When Sr3LaAg4 in P4/mmm is calculated with r2SCAN meta-GGA, the field gradient Vzz (La) is 1.09 ×10²¹ V/m², the field gradient's asymmetry (La) is 0.00, the quadrupole coupling size (La) is 5.43 MHz and the highest NQR line (La) is 1.16 MHz.

When SrHCl3 in P2_1/c is calculated with r2SCAN meta-GGA, the calculated band gap is 6.2 eV.